Simulation summary

Q: What does r2SCAN meta-GGA give for Ga4Au4Rb (space group I4/m)?
A: The magnitude of e²qQ/h at the Au site is 451 MHz and the highest-frequency Au NQR line is 226 MHz.

Task: estimate the r2SCAN + SOC result for FeCr5 (space group Cmmm).
Answer: anisotropy constant K 0.048 MJ/m³, E_MCA 0.0045 meV per magnetic atom, μ₀H_K 0.38 T, magnetic hardness parameter 0.79 and theoretical limit of the magnetic energy product (BH)_max 19 kJ/m³